Simulation summary

MgTi2VO6 in R3 by r²SCAN+U => rate of change of the band gap with pressure -5.2 meV/GPa, computed dE_g/d ln V 0.97 eV, slope of ln(magnetic moment) vs. ln(volume) 0.27, bulk modulus B 186 GPa
monoclinic V₄Ba₃O₁₃ in No. 15 by DFT-r2SCAN => rate of change of the band gap with pressure 22.3 meV/GPa, computed dE_g/d ln V -0.93 eV, computed logarithmic volume derivative of the minimum direct bandgap -0.72 eV, bulk modulus B 41.5 GPa
NaNbS2 in P63/mmc by DFT-r2SCAN => rate of change of the band gap with pressure 14.9 meV/GPa, computed dE_g/d ln V -1.24 eV, computed logarithmic volume derivative of the minimum direct bandgap -2.71 eV, bulk modulus B 82.8 GPa
monoclinic C₁₂H₁₁IN₂S in No. 9 by r²SCAN+rVV10 => rate of change of the band gap with pressure 16.3 meV/GPa, computed dE_g/d ln V -0.18 eV, computed logarithmic volume derivative of the minimum direct bandgap -0.20 eV, bulk modulus B 11.2 GPa
tetragonal MnLaO₄ in No. 141 by r²SCAN+U => rate of change of the band gap with pressure 4.7 meV/GPa, computed dE_g/d ln V -0.50 eV, computed logarithmic volume derivative of the minimum direct bandgap -0.72 eV, slope of ln(magnetic moment) vs. ln(volume) 0.20, bulk modulus B 107 GPa
triclinic Gd₃BO₃S₃ in No. 2 by DFT-r2SCAN => rate of change of the band gap with pressure -18.8 meV/GPa, computed dE_g/d ln V 1.83 eV, computed logarithmic volume derivative of the minimum direct bandgap 1.76 eV, slope of ln(magnetic moment) vs. ln(volume) 0.01, bulk modulus B 97.5 GPa
orthorhombic SnSr₂S₄ in No. 40 by r²SCAN+rVV10 => rate of change of the band gap with pressure 36.0 meV/GPa, computed dE_g/d ln V -1.32 eV, computed logarithmic volume derivative of the minimum direct bandgap -1.27 eV, bulk modulus B 36.6 GPa
hexagonal VRbCl₃ in No. 194 by r²SCAN+U+rVV10 => rate of change of the band gap with pressure -15.4 meV/GPa, computed dE_g/d ln V 0.35 eV, computed logarithmic volume derivative of the minimum direct bandgap 0.38 eV, slope of ln(magnetic moment) vs. ln(volume) 0.10, bulk modulus B 23.0 GPa
triclinic InAg₂AsSe₄ in No. 1 by r²SCAN+rVV10 => rate of change of the band gap with pressure -115 meV/GPa, computed dE_g/d ln V 4.50 eV, computed logarithmic volume derivative of the minimum direct bandgap 3.19 eV, bulk modulus B 39.2 GPa
hexagonal Ir₂Ba₃LiO₉ in No. 194 by DFT-r2SCAN => rate of change of the band gap with pressure 4.6 meV/GPa, computed dE_g/d ln V -0.41 eV, computed logarithmic volume derivative of the minimum direct bandgap 0.08 eV, slope of ln(magnetic moment) vs. ln(volume) 0.31, bulk modulus B 89.1 GPa
monoclinic ScBa₃As₃ in No. 14 by r²SCAN+rVV10 => rate of change of the band gap with pressure -14.6 meV/GPa, computed dE_g/d ln V 0.50 eV, computed logarithmic volume derivative of the minimum direct bandgap 1.23 eV, bulk modulus B 34.5 GPa
monoclinic Th(C₂O₄)₂·2H₂O in No. 15 by r²SCAN+rVV10 => rate of change of the band gap with pressure -58.0 meV/GPa, computed dE_g/d ln V 1.83 eV, computed logarithmic volume derivative of the minimum direct bandgap 1.96 eV, bulk modulus B 31.5 GPa